Calculated properties

gaseous Ni(PMe3), name: (trimethylphosphine)nickel by CCSD(T)//ωB97X-D3(BJ) (remark: not checked against measurements; a large triples correction; a ground state's spin is unsure) => ionization energy without geometry relaxation 6.01 eV, IE_ad 5.92 eV, adiabatic electron affinity EA_ad (anion fragments into a weakly bound complex) -0.28 eV
gaseous ReMe, name: methylrhenium by PBE0-D3(BJ)//ωB97X-D3(BJ) => ionization energy without geometry relaxation 6.91 eV
gaseous RhOBr2, name: dibromooxorhodium by B2GP-PLYP-D3(BJ)//ωB97X-D3(BJ) (remark: not checked against measurements) => ionization energy without geometry relaxation 9.80 eV, IE_ad 9.77 eV, E(neutral) − E(anion) with both at the neutral equilibrium geometry 2.64 eV, adiabatic electron affinity E_ea 3.31 eV
gaseous GeMeBr2, name: dibromo(methyl)germanium by ωB97M-V//ωB97X-D3(BJ) (remark: not checked against measurements) => ionization energy without geometry relaxation 8.52 eV, IE_ad 7.48 eV, E(neutral) − E(anion) with both at the neutral equilibrium geometry 2.14 eV, adiabatic electron affinity E_ea 3.02 eV, negative-ion vertical detachment energy 3.58 eV
gaseous Hf(NMe2)(OH)3, name: (dimethylamido)trihydroxohafnium by ωB97M-V//ωB97X-D3(BJ) (remark: not checked against measurements) => ionization energy without geometry relaxation 7.99 eV, IE_ad 7.42 eV
gaseous InMeCl2, name: dichloro(methyl)indium by r2SCAN-D4//ωB97X-D3(BJ) (remark: not checked against measurements) => ionization energy without geometry relaxation 10.20 eV, IE_ad 9.66 eV, E(neutral) − E(anion) with both at the neutral equilibrium geometry 0.34 eV, adiabatic electron affinity E_ea 1.71 eV, negative-ion vertical detachment energy 2.62 eV
gaseous NBr, name: nitrogen monobromide by B2GP-PLYP-D3(BJ)//ωB97X-D3(BJ) (remark: not checked against measurements) => ionization energy without geometry relaxation 10.89 eV, E(neutral) − E(anion) with both at the neutral equilibrium geometry 0.70 eV, adiabatic electron affinity EA_ad (anion fragments into a weakly bound complex) 1.28 eV, VDE of the anion (dissociated into weakly bound fragments) 3.20 eV
gaseous OsBr4, name: osmium tetrabromide by B2GP-PLYP-D3(BJ)//ωB97X-D3(BJ) (remark: not checked against measurements; a ground state's spin is unsure) => ionization energy without geometry relaxation 8.44 eV, IE_ad 8.46 eV, adiabatic electron affinity E_ea 3.35 eV
gaseous CHBrI, name: bromoiodomethyl radical by B2GP-PLYP-D3(BJ)//ωB97X-D3(BJ) (remark: not checked against measurements) => ionization energy without geometry relaxation 7.94 eV, E(neutral) − E(anion) with both at the neutral equilibrium geometry 0.71 eV, adiabatic electron affinity E_ea 1.73 eV, negative-ion vertical detachment energy 2.65 eV
gaseous PbCl3, name: lead trichloride by PBE0-D3(BJ)//ωB97X-D3(BJ) (remark: not checked against measurements) => ionization energy without geometry relaxation 10.04 eV, IE_ad 9.28 eV, E(neutral) − E(anion) with both at the neutral equilibrium geometry 4.08 eV, adiabatic electron affinity E_ea 4.66 eV, negative-ion vertical detachment energy 4.94 eV
gaseous SbEt3, name: triethylantimony by r2SCAN-D4//ωB97X-D3(BJ) (remark: not checked against measurements) => ionization energy without geometry relaxation 7.87 eV, IE_ad 7.44 eV
gaseous GaCl(NMe2), name: chloro(dimethylamido)gallium by CCSD(T)//ωB97X-D3(BJ) (remark: not checked against measurements) => ionization energy without geometry relaxation 8.57 eV, IE_ad 7.22 eV, E(neutral) − E(anion) with both at the neutral equilibrium geometry 1.76 eV, adiabatic electron affinity E_ea 2.37 eV, negative-ion vertical detachment energy 2.96 eV
gaseous SiF(OMe)2, name: fluorodimethoxosilicon by CCSD(T)//ωB97X-D3(BJ) (remark: not checked against measurements) => ionization energy without geometry relaxation 8.41 eV, IE_ad 6.84 eV, E(neutral) − E(anion) with both at the neutral equilibrium geometry 0.83 eV, adiabatic electron affinity E_ea 1.71 eV, negative-ion vertical detachment energy 2.60 eV
gaseous CoHCl2, name: dichlorohydridocobalt by ωB97M-V//ωB97X-D3(BJ) (remark: not checked against measurements) => ionization energy without geometry relaxation 10.48 eV, first adiabatic ionization energy (cation relaxes to a rearranged structure) 8.09 eV, E(neutral) − E(anion) with both at the neutral equilibrium geometry 2.63 eV, adiabatic electron affinity E_ea 3.40 eV
gaseous SeHCl, name: chlorohydridoselenium by r2SCAN-D4//ωB97X-D3(BJ) (remark: not checked against measurements) => ionization energy without geometry relaxation 9.40 eV, IE_ad 9.34 eV, E(neutral) − E(anion) with both at the neutral equilibrium geometry 0.52 eV, negative-ion vertical detachment energy 3.07 eV
gaseous TiF2(OH)2, name: difluorodihydroxotitanium by ωB97M-V//ωB97X-D3(BJ) (remark: not checked against measurements) => ionization energy without geometry relaxation 12.52 eV, IE_ad 11.42 eV, E(neutral) − E(anion) with both at the neutral equilibrium geometry 0.01 eV, adiabatic electron affinity E_ea 1.05 eV, negative-ion vertical detachment energy 1.99 eV